Compound & Case & Method & ²⁷Al quadrupolar coupling constant [MHz] & Spin density integrated over the atom's Voronoi cell [electrons] \\
\hline
wurtzite aluminum nitride & boron atom occupying an aluminum lattice site neighboring a lithium atom occupying an aluminum lattice site (BAl–LiAl), charge -1, spin 1/2, about C1 symmetry, nucleus: Al with 4 N at 1.88 to 1.93 Å, 4.31 Å from the atom with the most spin & PBEsol on HSE06 geometries & 2.82 & 0.011 \\